Calculated properties

compound  space group  system  theory  remark  calculated band gap [eV]
ScIn2AlN4  Cm  (010) surface, 8.5 Å film  HSE  -  2.18
IrSbTe(100) surface  No. 29  9.6 Å thick film  HSE06@PBE  doubtful: the step to a band edge, which was taken from another method's bands, may not hold here  0.52
boron nitride  -  (110) film, approximately 8 Å thick, with In on the outermost B sites  GGA-PBEsol  -  0.00
Mg3RuC4  Immm  (100) surface, 6.8 Å film  GGA-PBEsol  -  0.00
RbAgHfTe3  P21/m  (010) surface, 8.3 Å film  HSEsol  -  1.81
AlGa2BAs4(11-20) surface  No. 156  7.7 Å thick film  PBE+D3(BJ)  -  1.14
Ge8S4Te3Se  No. 8  -  HSE  -  0.90
GaScN2  No. 166  -  r²SCAN  -  1.84
GaLuO3  No. 155  -  PBE+D3  -  2.82
SnZrGe4Si2O16  No. 8  -  PBE0@PBE  -  4.75
Mg2SiGeN4  Pc  -  HSE  -  4.64
beta-trigermanium tetranitride(0001) surface  -  7.8 Å thick film  PBE0@PBE  -  2.51